r2SCAN gives CaY$_2$SnO$_6$ [#146] a cell volume per atom of 13.9 A^3/atom. r²SCAN+U+rVV10 predicts that Rb$_3$V$_2$Br$_9$ [#194] has a cell volume per atom of 30.8 A^3/atom. r2SCAN gives NaBa$_2$AgH$_6$ [#225] a cell volume per atom of 14.7 A^3/atom. r²SCAN+rVV10 predicts that Sr$_5$Te$_4$Se [#139] has a cell volume per atom of 35.8 A^3/atom. r2SCAN predicts that CrRu$_5$Ga$_4$ [#123] has a cell volume per atom of 13.4 A^3/atom. r²SCAN+U predicts that SrCo2(HAsO4)(AsO4)(OH)·H2O [P21/c] has a cell volume per atom of 10.6 A^3/atom. r2SCAN gives Rb2YOsO6 [Fm-3m] a cell volume per atom of 14.4 A^3/atom. r2SCAN gives Bi$_2$MgHfO$_6$ [#146] a cell volume per atom of 13.6 A^3/atom. r2SCAN predicts that Sr$_2$Ni$_{15}$Zn$_2$ [#166] has a cell volume per atom of 13.1 A^3/atom. r²SCAN+rVV10 predicts that Au$_2$SeCl$_2$ [#2] has a cell volume per atom of 23.2 A^3/atom. r²SCAN+U predicts that FeRhF6 [P-31c] has a cell volume per atom of 11.9 A^3/atom. r2SCAN gives Ba$_5$(AsO$_4$)$_2$(SO$_4$)S [#6] a cell volume per atom of 17.8 A^3/atom. r2SCAN predicts that La$_6$YAl [#123] has a cell volume per atom of 33.7 A^3/atom. r2SCAN gives Pd$_3$Cu$_2$Au$_7$ [#69] a cell volume per atom of 15.9 A^3/atom. r2SCAN gives Rb$_5$AlMo$_4$O$_{16}$ [#1] a cell volume per atom of 19.3 A^3/atom. r2SCAN predicts that Rh$_2$HfGa [#139] has a cell volume per atom of 15.3 A^3/atom. r2SCAN predicts that CaCu$_4$S$_3$ [#63] has a cell volume per atom of 16.4 A^3/atom. r²SCAN+rVV10 predicts that Cs$_2$Tl$_2$Sb [#15] has a cell volume per atom of 42.0 A^3/atom. r2SCAN predicts that NiPt$_{15}$Zn$_4$ [#123] has a cell volume per atom of 14.7 A^3/atom. r2SCAN gives Hf$_2$CrPt [#123] a cell volume per atom of 17.2 A^3/atom. r2SCAN predicts that Y$_3$Pt$_2$Sn$_3$ [#189] has a cell volume per atom of 23.5 A^3/atom. r2SCAN gives CaZrTi$_2$O$_7$ [#2] a cell volume per atom of 11.5 A^3/atom. r²SCAN+rVV10 gives RbLiBrCl [#63] a cell volume per atom of 28.0 A^3/atom. r2SCAN predicts that Lu$_6$Ni$_2$Ga [#71] has a cell volume per atom of 22.4 A^3/atom.